Computed values

With r²SCAN+rVV10, we obtain for the (0001) face of β-Si3N4 (6.0 OH + 6.0 NH per nm²) after adsorption of 1.3 HCl per nm² (1.50 nm² cell) (remark: a rebuilt layer, which a real surface needn't reach; from a provisional projection; the starting surface has a lower form) an arithmetic mean of the Cl-Si ICOHP over added Cl atoms bonded to 1 Si of -7.77 eV and a mean BO(Cl–Si) by ICOBI, added Cl bonded to 1 Si of 0.86. Calculations on amorphous SiO2 with free OH (rearranged, 1.4 HCl adsorbed per nm²) (1.45 nm² cell) with r²SCAN+rVV10 (remark: a rebuilt layer, which a real surface needn't reach; from a provisional projection; one patch of a glass that a learned potential made) yield an arithmetic mean of the Cl-Si ICOHP over added Cl atoms bonded to 1 Si of -8.35 eV and a mean BO(Cl–Si) by ICOBI, added Cl bonded to 1 Si of 0.92.